Simulation summary

r2SCAN run on Bi₂KLiO₆ (R32) finished: average volume per atom = 13.7 Å3/atom
r2SCAN run on Ir₂MoSi₂Ta (Pmc2₁) (remark: doubtful) finished: average volume per atom = 14.5 Å3/atom